thorium zirconium chloride ThZrCl₈ (space group No. 5) by r2SCAN+rVV10 -> formation enthalpy -2.30 eV/atom
fluorite-type LuH2 (space group Fm-3m) by r2SCAN -> formation enthalpy -0.76 eV/atom [observed: formation enthalpy = -49.5 kcal/mol (from dissociation pressures)]
potassium magnesium zinc phosphide K₂MgZnP₂ (space group No. 59) by HSE06 -> formation enthalpy -0.55 eV/atom
zinc titanium molybdenum oxide Zn₄Ti₃Mo₃O₁₆ (space group No. 26) by r2SCANh -> formation enthalpy -2.40 eV/atom
Rb3(N3)Br2 (space group C2/m) by r2SCAN -> formation enthalpy -1.07 eV/atom
YbNiBN (space group No. 129) by r2SCAN -> formation enthalpy -1.14 eV/atom
potassium lead selenide K₂Pb₂Se₃ (space group No. 146) by r2SCAN -> formation enthalpy -0.96 eV/atom
Lu₂PI (space group No. 166) by r2SCAN -> formation enthalpy -1.31 eV/atom
pyrochlore lutetium stannate by r2SCAN -> formation enthalpy -2.79 eV/atom
Tl₂TeO₆ (space group No. 150) by r2SCAN+rVV10 -> formation enthalpy -1.02 eV/atom
Mg2PdPt4Zn3 (space group Pmmm) by PBEsol -> formation enthalpy -0.68 eV/atom
niobium osmium hydride Nb₂OsH₂ (space group No. 139) by r2SCAN -> formation enthalpy -0.17 eV/atom
strontium yttrium aluminum silicide SrYAl₂Si₂ (space group No. 194) by r2SCAN -> formation enthalpy -0.54 eV/atom
actinium zinc nitride AcZn₃N₃ (space group No. 167) by HSE06 -> formation enthalpy -0.23 eV/atom
Hg₃Se₂F₂ (space group No. 199) by r2SCAN -> formation enthalpy -0.90 eV/atom
LiZn₂BO₄ (space group No. 7) by r2SCAN -> formation enthalpy -2.08 eV/atom
potassium barium tungsten oxide K₂BaW₂O₈ (space group No. 166) by r2SCAN -> formation enthalpy -2.60 eV/atom
lithium yttrium magnesium arsenide LiYMgAs₂ (space group No. 156) by HSE06 -> formation enthalpy -1.19 eV/atom
cesium nickel chromium iodide CsNiCrI₆ (space group No. 216) by r2SCAN+rVV10 -> formation enthalpy -0.57 eV/atom
copper mercury aluminum bromide CuHgAlBr₆ (space group No. 5) by r2SCAN+D4 -> formation enthalpy -0.81 eV/atom
lithium magnesium niobium oxide LiMgNb₃O₉ (space group No. 158) by r2SCAN -> formation enthalpy -2.87 eV/atom
TiPN₃ (space group No. 26) by r2SCAN -> formation enthalpy -1.00 eV/atom
Na2CaHfO4 (space group Cm) by r2SCAN -> formation enthalpy -2.87 eV/atom
zirconium germanide ZrGe₃ (space group No. 63) by r2SCAN+rVV10 -> formation enthalpy -0.41 eV/atom
sodium strontium lanthanum iodide NaSrLaI₆ (space group No. 163) by r2SCAN -> formation enthalpy -1.74 eV/atom
Sr₄SbAsO (space group No. 107) by r2SCAN+rVV10 -> formation enthalpy -1.86 eV/atom
Rb₆OSe₂ (space group No. 164) by HSE06+D3 -> formation enthalpy -1.21 eV/atom
zirconium monotelluride (ZrTe) (space group No. 194) by r2SCAN+rVV10 -> formation enthalpy -1.02 eV/atom
Nb₂PTe₂ (space group No. 194) by r2SCAN+rVV10 -> formation enthalpy -0.70 eV/atom
CrP₂H (space group No. 166) by r2SCAN+rVV10 -> formation enthalpy -0.19 eV/atom
Hf₂GeWN₆ (space group No. 146) by r2SCAN -> formation enthalpy -0.86 eV/atom
gold oxychloride (AuOCl) (space group No. 14) by r2SCAN+D4 -> formation enthalpy -0.26 eV/atom